Q: What does PET-OMat-S (machine-learned potential) give for a neutral N vacancy (next to 2 In, 3 Sc and 1 Y) in YSc2InN4 in I-4m2 (under -0.75% of biaxial strain in the (001) plane, 40-atom cell, from the pure elements)?
A: The formation energy is 1.74 eV.

Task: estimate the PBEsol result for V_Ge (q = 0) (site 3 of 3) in monoclinic ordered Sn0.5Si0.125Ge0.375 in #6 (32-atom cell, from the pure elements).
Answer: formation energy 1.72 eV

Q: What does PBE+D3(BJ) give for Te_Sb (q = 0) (3-fold site) in trigonal Bi2SbTe3 in #156 (36-atom cell, from the pure elements) (remark: doubtful)?
A: The formation energy is 0.04 eV.

Task: estimate the r2SCAN result for Si_Sn (q = 0) (site 1 of 2) in monoclinic ordered Sn0.4Si0.6C in #8 (30-atom cell, from the pure elements) (remark: doubtful: it includes the strain energy of another functional's geometry).
Answer: formation energy -1.91 eV

Q: What does vdW-DF-C09 give for V_Se (q = 0) (site 4 of 5) in trigonal Mo2Se5Te3W2 in #156 (36-atom cell, from the pure elements) (remark: doubtful: it includes the strain energy of another functional's geometry)?
A: The formation energy is 3.89 eV.

Task: estimate the r2SCAN result for V_Hf (q = 0) in hexagonal CHfNNb in #187 (32-atom cell, from the pure elements) (remark: doubtful: it includes the strain energy of another functional's geometry).
Answer: formation energy 4.94 eV

Task: estimate the PBEsol result for Ge_Si (q = 0) in tetragonal Ge2N4Si in #122 (28-atom cell, from the pure elements).
Answer: formation energy 2.48 eV

Q: What does vdW-DF give for S_W (q = 0) in rhombohedral NbS4W in #160 (24-atom cell, from the pure elements) (remark: doubtful: it includes the strain energy of another functional's geometry)?
A: The formation energy is 6.21 eV.

Q: What does MACE-MPA-0+D3(BJ) (machine-learned potential) give for a neutral S vacancy in WSTe in P-6m2 (24-atom cell, from the pure elements)?
A: The formation energy is 3.73 eV.

Task: estimate the PBE result for Sc_Al (q = 0) (site 4 of 7) in monoclinic ordered Sc0.125Al0.875N in #6 (32-atom cell, from the pure elements).
Answer: formation energy -0.11 eV

Task: estimate the PBEsol result for H_i (q = 0) in trigonal CGeSi2 in #156 (32-atom cell, from the pure elements).
Answer: formation energy 0.29 eV

Q: What does PET-OMAD-S (machine-learned potential) give for Se_Pb (q = 0) (next to 1 S, 2 Se and 3 Te) in triclinic Pb4SSeTe2 in #2 (32-atom cell, from the pure elements)?
A: The formation energy is 1.87 eV.